{"compound": "antipolar Hf0.5Zr0.5O2 (orthorhombic, Pbca, No. 61) with cation-site occupancies of 3.12% Y and 3.12% Gd and a compensating O-site vacancy fraction of 1.56%", "system": "no applied stress, one SQS realization with cell contents Hf15Zr15YGdO63", "method": "r²SCAN+rVV10", "remark": "not checked against measurements", "min(apc, bpc, cpc) [Å]": 5.029, "intermediate pseudo-cubic cell parameter [Å]": 5.095, "largest pseudocubic lattice parameter [Å]": 5.255}
{"compound": "t-Hf0.5Zr0.5O2:Ba (P42/nmc) with 3.12% Ba on the cation sublattice and 1.56% charge-compensating V_O on the O sublattice", "system": "coherent with the (111) plane of the polar phase at -3% biaxial strain, in its own most stable orientation, one SQS supercell (Zr16Hf15BaO63)", "method": "DFT (LDA)", "remark": "not checked against measurements; the tetragonal cell is distorted, and is tetragonal only on average", "min(apc, bpc, cpc) [Å]": 5.095, "intermediate pseudo-cubic cell parameter [Å]": 5.107, "largest pseudocubic lattice parameter [Å]": 5.182}
{"compound": "antipolar Pbca-HfO2 with 3.12% of the host cations replaced by calcium and 1.56% of the oxygen sites left vacant to compensate", "system": "coherent with the (001) plane of the polar phase at +1% biaxial strain, in its own most stable orientation, one SQS supercell (Hf31CaO63)", "method": "DFT (LDA)", "remark": "not checked against measurements", "min(apc, bpc, cpc) [Å]": 4.924, "intermediate pseudo-cubic cell parameter [Å]": 5.030, "largest pseudocubic lattice parameter [Å]": 5.237}
{"compound": "tetragonal (P42/nmc) Hf0.5Zr0.5O2 with Fe on 18.8% of the cation sites and compensating vacancies on 4.69% of the O sites", "system": "stress-free, one quasi-random Hf13Zr13Fe6O61 cell", "method": "hybrid DFT (HSE06)", "remark": "not checked against measurements; the tetragonal cell is distorted, and is tetragonal only on average", "min(apc, bpc, cpc) [Å]": 5.057, "intermediate pseudo-cubic cell parameter [Å]": 5.089, "largest pseudocubic lattice parameter [Å]": 5.144}